Simulation summary

r²SCAN predicts that Al2C3N6 (R-3c) has a maximum directional lattice thermal conductivity at 300 K from the Boltzmann transport equation with r2SCAN of 18.84 W/mK and an increase in κ_L from natural abundance to isotopically pure at 300 K in r2SCAN of 0.09 %.
r²SCAN+rVV10 gives AgCuHgS4Si (I-4) a maximum directional lattice thermal conductivity at 300 K from the Boltzmann transport equation with r2SCAN of 0.80 W/mK.
r²SCAN predicts that Li3DyP2 (P-3m1) has a maximum directional lattice thermal conductivity at 300 K from the Boltzmann transport equation with r2SCAN of 4.59 W/mK.
r²SCAN+rVV10 predicts that SnTe4Zr (Cmc2_1) has a maximum directional lattice thermal conductivity at 300 K from the Boltzmann transport equation with r2SCAN of 5.95 W/mK.
r²SCAN+rVV10 gives AsGaGe2 (I-42d) a maximum directional lattice thermal conductivity at 300 K from the Boltzmann transport equation with r2SCAN of 28.05 W/mK.
r²SCAN predicts that wurtzite MgSe (P63mc) has a maximum directional lattice thermal conductivity at 300 K from the Boltzmann transport equation with r2SCAN of 27.47 W/mK.
r²SCAN predicts that C2Ho2Te (C2/m) (temperature: 300, grain: 1) (remark: without scattering by electrons; metallic, and in good metals electrons carry most of the heat; the lattice part leaves out scattering by electrons, so may be too high) has a maximum directional lattice thermal conductivity at 300 K from the Boltzmann transport equation with r2SCAN of 7.53 W/mK, an isotopically pure average lattice thermal conductivity at 300 K (r2SCAN, BTE) of 6.85 W/mK, a κ_ph,a (300 K, r2SCAN BTE) of 6.01 W/mK, a lattice thermal conductivity along the b axis at 300 K (BTE, r2SCAN) of 7.53 W/mK and a lattice thermal conductivity κ_L in the c direction at 300 K from the phonon BTE with the r2SCAN functional of 6.51 W/mK.
r²SCAN+rVV10 predicts that BeCdP4Sn2 (I-4) has a maximum directional lattice thermal conductivity at 300 K from the Boltzmann transport equation with r2SCAN of 19.30 W/mK.
r²SCAN predicts that Cs2Mg3SnP4 (Ibam) (temperature: 300) has a maximum directional lattice thermal conductivity at 300 K from the Boltzmann transport equation with r2SCAN of 2.68 W/mK, an isotopically pure average lattice thermal conductivity at 300 K (r2SCAN, BTE) of 2.06 W/mK, a four-phonon scattering fraction for heat-carrying modes at 300 K from the Boltzmann transport equation with r2SCAN of 15.1 %, a Λ at κ_cum/κ_L = 0.5 (r2SCAN phonon BTE, 300 K) of 14.2 nm, a κ_ph,a (300 K, r2SCAN BTE) of 2.68 W/mK and a lattice thermal conductivity along the b axis at 300 K (BTE, r2SCAN) of 2.58 W/mK.
r²SCAN predicts that MgO2Zn (R-3m) has a maximum directional lattice thermal conductivity at 300 K from the Boltzmann transport equation with r2SCAN of 12.19 W/mK and an increase in κ_L from natural abundance to isotopically pure at 300 K in r2SCAN of 2.62 %.
r²SCAN gives calcium sulfite (R-3) a maximum directional lattice thermal conductivity at 300 K from the Boltzmann transport equation with r2SCAN of 1.79 W/mK.
r²SCAN+rVV10 gives Mg3S4Zn (Pmn2_1) (temperature: 300) a maximum directional lattice thermal conductivity at 300 K from the Boltzmann transport equation with r2SCAN of 14.33 W/mK, an isotopically pure average lattice thermal conductivity at 300 K (r2SCAN, BTE) of 14.05 W/mK, a four-phonon scattering fraction for heat-carrying modes at 300 K from the Boltzmann transport equation with r2SCAN of 10.3 %, a Λ at κ_cum/κ_L = 0.5 (r2SCAN phonon BTE, 300 K) of 89.8 nm, a κ_ph,a (300 K, r2SCAN BTE) of 13.97 W/mK and a lattice thermal conductivity along the b axis at 300 K (BTE, r2SCAN) of 12.00 W/mK.
r²SCAN+rVV10 predicts that Pb3SnTe4 (Cmmm) (temperature: 300) has a maximum directional lattice thermal conductivity at 300 K from the Boltzmann transport equation with r2SCAN of 1.12 W/mK, an isotopically pure average lattice thermal conductivity at 300 K (r2SCAN, BTE) of 1.05 W/mK, a four-phonon scattering fraction for heat-carrying modes at 300 K from the Boltzmann transport equation with r2SCAN of 21.4 %, a Λ at κ_cum/κ_L = 0.5 (r2SCAN phonon BTE, 300 K) of 3.1 nm, a κ_ph,a (300 K, r2SCAN BTE) of 1.00 W/mK and a lattice thermal conductivity along the b axis at 300 K (BTE, r2SCAN) of 1.04 W/mK.
r²SCAN predicts that B20 osmium monosilicide has a maximum directional lattice thermal conductivity at 300 K from the Boltzmann transport equation with r2SCAN of 18.01 W/mK.
r²SCAN predicts that Ti6Ga2O (Fm-3m) has a maximum directional lattice thermal conductivity at 300 K from the Boltzmann transport equation with r2SCAN of 12.89 W/mK.
r²SCAN gives Mg3HgS4 (Pmn21) (temperature: 300) a maximum directional lattice thermal conductivity at 300 K from the Boltzmann transport equation with r2SCAN of 4.21 W/mK, an isotopically pure average lattice thermal conductivity at 300 K (r2SCAN, BTE) of 4.01 W/mK, a four-phonon scattering fraction for heat-carrying modes at 300 K from the Boltzmann transport equation with r2SCAN of 20.5 %, a Λ at κ_cum/κ_L = 0.5 (r2SCAN phonon BTE, 300 K) of 24.9 nm, a κ_ph,a (300 K, r2SCAN BTE) of 4.19 W/mK and a lattice thermal conductivity along the b axis at 300 K (BTE, r2SCAN) of 3.37 W/mK.
r²SCAN+rVV10 predicts that Mo2TeSe3 (P3m1) has a maximum directional lattice thermal conductivity at 300 K from the Boltzmann transport equation with r2SCAN of 38.58 W/mK.
r²SCAN+rVV10 gives HgMgSe4Zn2 (I-42m) a maximum directional lattice thermal conductivity at 300 K from the Boltzmann transport equation with r2SCAN of 2.58 W/mK.
r²SCAN gives Ca2ScNbO6 (P21/c) (temperature: 300) a maximum directional lattice thermal conductivity at 300 K from the Boltzmann transport equation with r2SCAN of 5.26 W/mK, an isotopically pure average lattice thermal conductivity at 300 K (r2SCAN, BTE) of 5.01 W/mK, a four-phonon scattering fraction for heat-carrying modes at 300 K from the Boltzmann transport equation with r2SCAN of 10.4 %, a Λ at κ_cum/κ_L = 0.5 (r2SCAN phonon BTE, 300 K) of 26.6 nm, a κ_ph,a (300 K, r2SCAN BTE) of 5.01 W/mK and a lattice thermal conductivity along the b axis at 300 K (BTE, r2SCAN) of 4.74 W/mK.
r²SCAN gives GeIn2S (I-42d) a maximum directional lattice thermal conductivity at 300 K from the Boltzmann transport equation with r2SCAN of 8.16 W/mK.
r²SCAN predicts that Sn5Te6 (C2/m) (temperature: 300) (remark: without scattering by electrons; metallic, and in good metals electrons carry most of the heat; the lattice part leaves out scattering by electrons, so may be too high) has a maximum directional lattice thermal conductivity at 300 K from the Boltzmann transport equation with r2SCAN of 1.39 W/mK, an isotopically pure average lattice thermal conductivity at 300 K (r2SCAN, BTE) of 1.12 W/mK, a κ_ph,a (300 K, r2SCAN BTE) of 1.19 W/mK, a lattice thermal conductivity along the b axis at 300 K (BTE, r2SCAN) of 1.02 W/mK and a lattice thermal conductivity κ_L in the c direction at 300 K from the phonon BTE with the r2SCAN functional of 1.28 W/mK.
r²SCAN predicts that In5P3S3 (Pmm2) has a maximum directional lattice thermal conductivity at 300 K from the Boltzmann transport equation with r2SCAN of 10.40 W/mK.
r²SCAN predicts that AuCsSe2Zn (Cmme) has a maximum directional lattice thermal conductivity at 300 K from the Boltzmann transport equation with r2SCAN of 0.92 W/mK.
r²SCAN gives HZO (P2_1) a maximum directional lattice thermal conductivity at 300 K from the Boltzmann transport equation with r2SCAN of 10.10 W/mK.